First-principles data

[PBEsol ΔSCF on r2SCAN+rVV10 geometries] (101) surface of α-cristobalite SiO₂ with a single-silanol density of 4.9 nm⁻², C atom (in C4H11N2, which has no bond to the surface; bonded to 3 H and C) of reacted N,N'-dimethylacetamidine (turned into C4H11N2 (with H from the slab, with no bond to the surface)), at a coverage of 0.61/nm² (remark: not checked against measurements; other products may be lower): core-level C 1s binding-energy shift (relative to C bonded to 3 H and C in gaseous HMe-amd) = 0.64 eV